Computed values

formula, system, method, remark, "mean ICOHP of the intact back bonds to Si, Ti before the modification (surface Si bonded to 1 O of the added atoms) [eV]", "mean ICOHP of the intact back bonds to Si, Ti after the modification (surface Si bonded to 1 O of the added atoms) [eV]"
reconstructed clean C54-TiSi2(001) after adsorption of 3.8 O per nm², "periodic surface cell, 1.57 nm² in area", r2SCAN+rVV10, "a rebuilt layer, which a real surface needn't reach; from a provisional projection", -2.86, -2.92